Computed values

Within scalar-relativistic r²SCAN, a neutral B atom interacting with a neutral Ir atom in vacuum (energetically most favorable electronic state identified) is found to have a highest occupied orbital eigenvalue ε$_{H}$ at 0.5 Å of -4.14 eV, a highest occupied orbital eigenvalue ε$_{H}$ at 0.6 Å of -4.21 eV, a highest occupied orbital eigenvalue ε$_{H}$ at 0.7 Å of -4.31 eV, a highest occupied orbital eigenvalue ε$_{H}$ at 0.8 Å of -3.88 eV, a highest occupied orbital eigenvalue ε$_{H}$ at 0.9 Å of -4.07 eV and a highest occupied orbital eigenvalue ε$_{H}$ at 1 Å of -5.24 eV.
Within scalar-relativistic r²SCAN, a neutral Te atom interacting with a neutral Xe atom in vacuum (energetically most favorable electronic state identified) is found to have a highest occupied orbital eigenvalue ε$_{H}$ at 1.4 Å of -4.41 eV, a highest occupied orbital eigenvalue ε$_{H}$ at 1.5 Å of -4.49 eV, a highest occupied orbital eigenvalue ε$_{H}$ at 1.6 Å of -4.57 eV, a highest occupied orbital eigenvalue ε$_{H}$ at 1.8 Å of -4.72 eV, a highest occupied orbital eigenvalue ε$_{H}$ at 2 Å of -4.85 eV and a highest occupied orbital eigenvalue ε$_{H}$ at 2.2 Å of -4.95 eV.
an isolated pair of neutral S and Se atoms (lowest electronic state found) was studied in scalar-relativistic r²SCAN, where its highest occupied orbital eigenvalue ε$_{H}$ at 0.2 Å equals -3.34 eV, its highest occupied orbital eigenvalue ε$_{H}$ at 0.25 Å equals -4.69 eV, its highest occupied orbital eigenvalue ε$_{H}$ at 0.3 Å equals -4.46 eV, its highest occupied orbital eigenvalue ε$_{H}$ at 0.35 Å equals -3.92 eV, its highest occupied orbital eigenvalue ε$_{H}$ at 0.4 Å equals -3.58 eV and its highest occupied orbital eigenvalue ε$_{H}$ at 0.45 Å equals -3.32 eV.
Within scalar-relativistic r²SCAN, an isolated pair of neutral Zr and Ru atoms (lowest electronic state found) is found to have a highest occupied orbital eigenvalue ε$_{H}$ at 1.3 Å of -3.50 eV, a highest occupied orbital eigenvalue ε$_{H}$ at 1.4 Å of -3.59 eV, a highest occupied orbital eigenvalue ε$_{H}$ at 1.5 Å of -3.72 eV, a highest occupied orbital eigenvalue ε$_{H}$ at 1.6 Å of -3.86 eV, a highest occupied orbital eigenvalue ε$_{H}$ at 1.8 Å of -4.12 eV and a highest occupied orbital eigenvalue ε$_{H}$ at 2 Å of -4.39 eV.
a neutral Ru atom interacting with a neutral Re atom in vacuum (energetically most favorable electronic state identified) was studied in scalar-relativistic r²SCAN, where its highest occupied orbital eigenvalue ε$_{H}$ at 0.8 Å equals -3.91 eV, its highest occupied orbital eigenvalue ε$_{H}$ at 0.9 Å equals -4.04 eV, its highest occupied orbital eigenvalue ε$_{H}$ at 1 Å equals -4.42 eV, its highest occupied orbital eigenvalue ε$_{H}$ at 1.1 Å equals -3.55 eV, its highest occupied orbital eigenvalue ε$_{H}$ at 1.2 Å equals -3.82 eV and its highest occupied orbital eigenvalue ε$_{H}$ at 1.3 Å equals -3.85 eV.
Within scalar-relativistic r²SCAN, an isolated pair of neutral B and Ga atoms (lowest electronic state found) is found to have a highest occupied orbital eigenvalue ε$_{H}$ at 0.1 Å of -8.74 eV, a highest occupied orbital eigenvalue ε$_{H}$ at 0.125 Å of -8.52 eV, a highest occupied orbital eigenvalue ε$_{H}$ at 0.15 Å of -8.22 eV, a highest occupied orbital eigenvalue ε$_{H}$ at 0.2 Å of -7.86 eV, a highest occupied orbital eigenvalue ε$_{H}$ at 0.25 Å of -7.81 eV and a highest occupied orbital eigenvalue ε$_{H}$ at 0.3 Å of -7.83 eV.
a neutral Cl atom interacting with a neutral Bi atom in vacuum (energetically most favorable electronic state identified) was studied in scalar-relativistic r²SCAN, where its highest occupied orbital eigenvalue ε$_{H}$ at 0.3 Å equals -4.08 eV, its highest occupied orbital eigenvalue ε$_{H}$ at 0.35 Å equals -3.59 eV, its highest occupied orbital eigenvalue ε$_{H}$ at 0.4 Å equals -3.33 eV, its highest occupied orbital eigenvalue ε$_{H}$ at 0.45 Å equals -2.08 eV, its highest occupied orbital eigenvalue ε$_{H}$ at 0.5 Å equals -2.94 eV and its highest occupied orbital eigenvalue ε$_{H}$ at 0.6 Å equals -3.12 eV.
a neutral F atom interacting with a neutral Lu atom in vacuum (energetically most favorable electronic state identified) was studied in scalar-relativistic r²SCAN, where its highest occupied orbital eigenvalue ε$_{H}$ at 1.1 Å equals -3.72 eV, its highest occupied orbital eigenvalue ε$_{H}$ at 1.2 Å equals -3.84 eV, its highest occupied orbital eigenvalue ε$_{H}$ at 1.3 Å equals -3.92 eV, its highest occupied orbital eigenvalue ε$_{H}$ at 1.4 Å equals -4.01 eV, its highest occupied orbital eigenvalue ε$_{H}$ at 1.5 Å equals -4.13 eV and its highest occupied orbital eigenvalue ε$_{H}$ at 1.6 Å equals -4.25 eV.
Within scalar-relativistic r²SCAN, an isolated pair of neutral F and Cd atoms (lowest electronic state found) is found to have a highest occupied orbital eigenvalue ε$_{H}$ at 1.8 Å of -5.75 eV.
Within scalar-relativistic r²SCAN, a neutral F atom interacting with a neutral Mo atom in vacuum (energetically most favorable electronic state identified) is found to have a highest occupied orbital eigenvalue ε$_{H}$ at 0.5 Å of -2.89 eV, a highest occupied orbital eigenvalue ε$_{H}$ at 0.6 Å of -3.02 eV, a highest occupied orbital eigenvalue ε$_{H}$ at 0.7 Å of -3.23 eV, a highest occupied orbital eigenvalue ε$_{H}$ at 0.8 Å of -3.29 eV, a highest occupied orbital eigenvalue ε$_{H}$ at 0.9 Å of -3.31 eV and a highest occupied orbital eigenvalue ε$_{H}$ at 1 Å of -2.95 eV.
Within scalar-relativistic r²SCAN, a neutral Ti atom interacting with a neutral Tl atom in vacuum (energetically most favorable electronic state identified) is found to have a highest occupied orbital eigenvalue ε$_{H}$ at 2.2 Å of -3.71 eV and a highest occupied orbital eigenvalue ε$_{H}$ at 2.4 Å of -3.66 eV.
Within scalar-relativistic r²SCAN, a neutral He atom interacting with a neutral Xe atom in vacuum (energetically most favorable electronic state identified) is found to have a highest occupied orbital eigenvalue ε$_{H}$ at 2.4 Å of -8.20 eV, a highest occupied orbital eigenvalue ε$_{H}$ at 2.6 Å of -8.36 eV, a highest occupied orbital eigenvalue ε$_{H}$ at 2.8 Å of -8.46 eV, a highest occupied orbital eigenvalue ε$_{H}$ at 3 Å of -8.51 eV and a highest occupied orbital eigenvalue ε$_{H}$ at 3.25 Å of -8.55 eV.
Within scalar-relativistic r²SCAN, a neutral Pd atom interacting with a neutral I atom in vacuum (energetically most favorable electronic state identified) is found to have a highest occupied orbital eigenvalue ε$_{H}$ at 0.35 Å of -4.28 eV, a highest occupied orbital eigenvalue ε$_{H}$ at 0.4 Å of -4.62 eV, a highest occupied orbital eigenvalue ε$_{H}$ at 0.45 Å of -4.42 eV, a highest occupied orbital eigenvalue ε$_{H}$ at 0.5 Å of -3.98 eV, a highest occupied orbital eigenvalue ε$_{H}$ at 0.6 Å of -3.64 eV and a highest occupied orbital eigenvalue ε$_{H}$ at 0.7 Å of -2.80 eV.
a neutral Ir atom interacting with a neutral Tl atom in vacuum (energetically most favorable electronic state identified) was studied in scalar-relativistic r²SCAN, where its highest occupied orbital eigenvalue ε$_{H}$ at 1 Å equals -6.66 eV, its highest occupied orbital eigenvalue ε$_{H}$ at 1.1 Å equals -6.27 eV, its highest occupied orbital eigenvalue ε$_{H}$ at 1.2 Å equals -5.84 eV, its highest occupied orbital eigenvalue ε$_{H}$ at 1.3 Å equals -5.60 eV, its highest occupied orbital eigenvalue ε$_{H}$ at 1.4 Å equals -5.33 eV and its highest occupied orbital eigenvalue ε$_{H}$ at 1.5 Å equals -5.13 eV.
Within scalar-relativistic r²SCAN, a neutral Zr atom interacting with a neutral Lu atom in vacuum (energetically most favorable electronic state identified) is found to have a highest occupied orbital eigenvalue ε$_{H}$ at 1.4 Å of -2.71 eV, a highest occupied orbital eigenvalue ε$_{H}$ at 1.5 Å of -2.73 eV, a highest occupied orbital eigenvalue ε$_{H}$ at 1.6 Å of -2.75 eV, a highest occupied orbital eigenvalue ε$_{H}$ at 1.8 Å of -2.68 eV, a highest occupied orbital eigenvalue ε$_{H}$ at 2 Å of -3.01 eV and a highest occupied orbital eigenvalue ε$_{H}$ at 2.2 Å of -3.03 eV.
a neutral Tc atom interacting with a neutral Au atom in vacuum (energetically most favorable electronic state identified) was studied in scalar-relativistic r²SCAN, where its highest occupied orbital eigenvalue ε$_{H}$ at 1.5 Å equals -4.25 eV, its highest occupied orbital eigenvalue ε$_{H}$ at 1.6 Å equals -4.26 eV, its highest occupied orbital eigenvalue ε$_{H}$ at 1.8 Å equals -3.50 eV, its highest occupied orbital eigenvalue ε$_{H}$ at 2 Å equals -4.06 eV and its highest occupied orbital eigenvalue ε$_{H}$ at 2.2 Å equals -4.34 eV.